First-principles data

## InAlSe$_3$ in P6$_1$
r2SCAN+rVV10 results
valence-band separation E$_{v1}$ − E$_{v2}$: 0.00 eV

## Na$_3$Ho$_3$HfS$_8$ in R$\bar{3}$m
r2SCAN results
valence-band separation E$_{v1}$ − E$_{v2}$: 0.00 eV

## ScGeNbO$_6$ in P4$_2$nm
r2SCAN results
valence-band separation E$_{v1}$ − E$_{v2}$: 0.28 eV

## ScH$_2$I$_3$ in P6$_3$/mmc
r2SCAN+rVV10 results
valence-band separation E$_{v1}$ − E$_{v2}$: 0.34 eV